DFT results

Crystal & Space group & Functional & Volume [Å³ per atom] \\
\hline
ZnGaAlAs2S & Pmn21 & HSE06 & 21.9 \\
Hf3 O8 V2 & P2/c, #13 & r2SCAN & 11.7 \\